La₂Ga₂Te(011̄5) surface (space group R3̄m, No. 166) by RPBE (remark: on (01−15), next to Ga and La) => barrier to splitting gaseous N2 in RPBE 0.85 eV, barrier to splitting adsorbed N2 in RPBE 0.77 eV, energy of N2's fragments side by side in RPBE -0.14 eV
Li₄CaZn(110) surface (space group Cmmm, No. 65) by RPBE (remark: on the LiCa side of (110), with the saddle 0.33 eV below the gas) => barrier to splitting gaseous N2 in RPBE 0.00 eV
OsIr2 (space group Cmcm), (001) surface by RPBE (remark: on the first side of (001), nearest to Ir and Os) => barrier to splitting gaseous N2 in RPBE 2.12 eV, barrier to splitting adsorbed N2 in RPBE 2.51 eV, transition-state energy for splitting N2 in RPBE 2.12 eV
La2Ni3 (space group Cmcm), (010) surface by RPBE (remark: on (010), next to La and Ni) => barrier to splitting gaseous N2 in RPBE 0.13 eV, barrier to splitting adsorbed N2 in RPBE 1.28 eV, transition-state energy for splitting N2 in RPBE 0.13 eV, energy of N2's fragments side by side in RPBE -2.12 eV